First-principles data

Task: estimate the r2SCAN result for a Ga atom occupying a Zn lattice site in zinc selenide (ZnSe).
Answer: distance from the Ga atom to its nearest neighbour, Se (charge +1) 2.42 Å and displacement of the Ga atom from the lattice site (charge +1) 0.01 Å

Task: estimate the ωB97X-D3(BJ) result for gaseous CrI3⁺ (quintet, rearranged, cation of: chromium triiodide).
Answer: Hirshfeld charge on the Cr atom 0.47 e, least positive Hirshfeld charge on one I atom -0.10 e, most positive Hirshfeld charge on one I atom 0.34 e, Hirshfeld spin population on the Cr atom 3.91, lowest Hirshfeld spin population on one I atom 0.01 and highest Hirshfeld spin population on one I atom 0.05

Task: estimate the ωB97M-V//ωB97X-D3(BJ) result for the gas-phase dissociation MgH(iPr)⁻ → MgH + iPr⁻ (remark: not checked against measurements).
Answer: dissociation energy at 0 K 2.58 eV

Q: What does LAK on r²SCAN geometries give for an O atom (bonded to 2 In, 1 Ga and 1 Zn; 3.77 Å from the defect) at an O vacancy (charge +2; the missing O was bonded to 2 In, 1 Ga and 1 Zn; nearest metals In at 2.3 Å, Zn at 2.4 Å, In at 2.5 Å, Ga at 2.8 Å and Zn at 3.3 Å) in amorphous InGaZnO4 (remark: such values missed their lab check; a learned potential made the glass)?
A: The quadrupole coupling C_Q of ¹⁷O is 1.30 MHz.

Task: estimate the LDA result for La-doped monoclinic ZrO2 (P21/c) with La on 18.8% of cation sites and charge-compensating vacancies on 4.69% of O sites (unstressed, disorder represented by a single Zr26La6O61 quasirandom cell).
Answer: mean static permittivity (at fixed strain) 21.0, lowest principal static permittivity (at fixed strain) 18.6, middle principal static permittivity (at fixed strain) 21.2 and highest principal static permittivity (at fixed strain) 23.1

Q: What does harmonic transition-state theory on RPBE//rev-vdW-DF2 give for CH3CH(CH)NC(CH3)O* dissociation to CH3CH(C)NC(CH3)O* + H* at the (0001) surface of cobalt?
A: The log10 of the forward rate constant in s⁻¹ (200 °C) is 8.8, the log10 of the forward rate constant in s⁻¹ (300 °C) is 9.6, the log10 of the forward rate constant in s⁻¹ (400 °C) is 10.2 and the log10 of the backward rate constant in s⁻¹ (300 °C, per site at unit coverages) is 8.1.

Q: What does ωB97M-V//ωB97X-D3(BJ) give for the gas-phase dissociative electron attachment e⁻ + SbHCl2 → SbHCl⁻ + Cl (remark: not checked against measurements)?
A: The thermochemical threshold energy at 0 K is 1.63 eV.

Q: What does ωB97M-V/C-PCM//B3LYP-D4 with no outer waters and a literature proton hydration energy give for the aqueous half-reaction [Cu(CN)(H2O)4]⁺ + e⁻ ⇌ [Cu(CN)(H2O)3] + H2O (ligand, in any protonation state: cyanide) (remark: the same calculation in ωB97M-V/SMD missed its lab check)?
A: The standard reduction potential vs SHE is 1.10 V.

Q: What does HSE06 on r²SCAN+rVV10 geometries give for Al-substituted Pbca ZrO2 (antipolar orthorhombic), Al/(all cations) = 18.8%, compensating O vacancy site fraction = 4.69% (unstressed, disorder represented by a single Zr26Al6O61 quasirandom cell) (remark: not checked against measurements; the polar phase is strongly distorted)?
A: The highest filled level relative to the polar Pca21 phase's (aligned at the anions) is 0.08 eV and the lowest empty level relative to the polar Pca21 phase's (aligned at the anions) is 0.06 eV.

Task: estimate the r2SCAN result for oxygen interstitial (O_i) in amorphous In-Ga oxide with In:Ga = 1:1 (site geometry at q = 0: peroxide, O(1)–Ga 1.93, 1.94 Å, O(2)–Ga 1.98 Å, O(2)–In 2.15 Å) (remark: a learned potential made the glass; not checked against measurements, and a related check on crystals missed; a single hole may be bound too weakly; one site in one model; includes a lasting rearrangement of the glass).
Answer: transition level below conduction band (0/-1) 1.33 eV, transition level below conduction band (-1/-2) 1.07 eV, transition level above valence band (0/-1) 0.41 eV and transition level above valence band (-1/-2) 0.68 eV

Q: What does PBE0-D3(BJ) give for the gas-phase reaction Sr(dmap)2 + H2O → Sr(OH)(dmap) + Hdmap (dmap: 1-dimethylamino-2-propoxo)?
A: The magnitude of the transition state's imaginary frequency is 529 cm-1, the O-H distance in the transition state (breaking bond) is 1.189 Å, the Sr-O distance in the transition state (breaking bond) is 2.492 Å, the O-H distance in the transition state (forming bond) is 1.233 Å and the Sr-O distance in the transition state (forming bond) is 2.437 Å.

Q: What does PBE0-D3(BJ)//ωB97X-D3(BJ) give for the gas-phase ion-pair formation e⁻ + Hf(OMe)4(OH2) → Hf(OMe)3(OH2)⁺ + OCH3⁻ + e⁻ (remark: not checked against measurements)?
A: The thermochemical threshold energy at 0 K is 7.98 eV.